First-principles data

Crystal & Space group & Method & ΔEf [eV per atom] \\
\hline
Cu9Au2Ge & P4/mmm & DFT-r2SCAN & -0.01 \\
TlCeCdBr6 & P-31c & r2SCAN+U & -1.55 \\
Y3HfRu4 & P4/mmm & DFT-r2SCAN & -0.44 \\
LiMnIO6 & P312 & DFT-r2SCAN & -1.21 \\
CoRhIr2 & C2/m & DFT-r2SCAN & 0.00 \\
IrO3 & P6322 & DFT-r2SCAN & -0.61 \\
C5H11CuNO7S & P2_1 & r2SCAN+rVV10 & -0.70 \\
PbCu2(SeO3)3 & P-1 & DFT-r2SCAN & -0.90 \\
Sc3ZrS4 & P2/c & DFT-r2SCAN & -1.98 \\
ZrNi2Cu & Pmmn & DFT-r2SCAN & -0.32 \\
CaNbSi2O7 & C2 & DFT-r2SCAN & -3.04 \\
CrMnSi2 & P2_1 & DFT-r2SCAN & -0.26 \\